First-principles data

Mg2NiCu3 (R-3m) | HSE06 (remark: doubtful: it includes the strain energy of another functional's geometry) | formation energy: -0.13 eV per atom
AgFeIr2 (Fm-3m) | PET-OMat-S (machine-learned potential) | formation energy: 0.42 eV per atom
Ru2NiCu5 (P3m1) | HSE06 (remark: doubtful: it includes the strain energy of another functional's geometry) | formation energy: 0.20 eV per atom
Ti3VS6 (R-3) | HSE06 (remark: doubtful: it includes the strain energy of another functional's geometry) | formation energy: -1.52 eV per atom
TiV2NiSi2 (R-3m) | PET-OMat-S (machine-learned potential) | formation energy: -0.06 eV per atom
Sr2Cu2HfSe5 (C2/m) | r²SCAN | formation energy: -1.46 eV per atom
PbLaAgSe3 (P21/m) | PBEsol | formation energy: -1.00 eV per atom
Ba2CN2H2 (P-3m1) | RPA@r2SCAN | formation energy: -0.72 eV per atom